Compound & Case & Theory & Remark & Result \\
\hline
α-cristobalite SiO$_2$(101) at a hydroxyl coverage of 4.9 nm⁻² (one OH per silanol Si) & reaction O-B(NMe2)2* + H2O → O-B(NMe2)(OH)* + HNMe2 (co-reactant's ligand exchange; following O-H* + B(NMe2)3 → O-B(NMe2)2* + HNMe2; the grafted B is bonded to one O of the surface), 1.63 nm² cell & transition-state theory on RPBE//r2SCAN+rVV10 & r2SCAN+rVV10 missed its lab check on barriers; a lower path may exist & base-10 logarithm of the forward reaction rate (s⁻¹ per vacant site) for the gaseous reactant at 1 Torr and 100 °C -4.7; base-10 logarithm of the forward reaction rate (s⁻¹ per vacant site) for the gaseous reactant at 1 Torr and 200 °C -3.4; base-10 logarithm of the forward reaction rate (s⁻¹ per vacant site) for the gaseous reactant at 1 Torr and 300 °C -2.5; base-10 logarithm of the forward reaction rate (s⁻¹ per vacant site) for the gaseous reactant at 1 Torr and 400 °C -1.9; common logarithm of the rate coefficient in s⁻¹ for reaction from the adsorbed state at T = 100 °C 0.7; common logarithm of the rate coefficient in s⁻¹ for reaction from the adsorbed state at T = 200 °C 3.1 \\
β-Si$_3$N$_4$(0001) (NH$_2$: 6.0 nm⁻², NH: 6.0 nm⁻²) & etch step (*N)2(*NH)SiBr + H2O(g) → (*N)2(*NH)Si(OH) + HBr(g) (H2O replacing Br), 1.50 nm² cell & transition-state theory on rev-vdW-DF2//r2SCAN+rVV10 & r2SCAN+rVV10 missed its lab check on barriers; the saddle may be that of another motion & base-10 logarithm of the reaction rate in s⁻¹ per unoccupied site, starting from the gaseous reactant at 1 Torr and 25 °C -13.0; base-10 logarithm of the reaction rate in s⁻¹ per unoccupied site, starting from the gaseous reactant at 1 Torr and 250 °C -5.9; base-10 logarithm of the reaction rate in s⁻¹ per unoccupied site, starting from the gaseous reactant at 1 Torr and 600 °C -2.0; common logarithm of the rate coefficient in s⁻¹ for crossing the barrier from the adsorbed state at 25 °C -9.0; common logarithm of the rate coefficient in s⁻¹ for crossing the barrier from the adsorbed state at 250 °C 0.9; common logarithm of the rate coefficient in s⁻¹ for crossing the barrier from the adsorbed state at 600 °C 6.3 \\